Calculated properties

Task: estimate the PBEsol ΔSCF on r²SCAN+rVV10 geometries result for a surface Al atom (bonded to 6 Al, and to Cl of the adsorbate; 0.4 Å above the adsorbate-free surface's top heavy atom) beside reacted SiHCl3 (split into Cl2HSi (on Al) and Cl (on Al)) on clean Al(111) surface (surface concentration Γ = 0.91 nm⁻²) (remark: its lab check passed, but had no case like this; other products may be lower).
Answer: E_B(Al 2p3/2) (E_F = 0, calibrated to one experimental line) 73.04 eV and ΔE_B(Al 2p3/2) relative to the substrate line 0.39 eV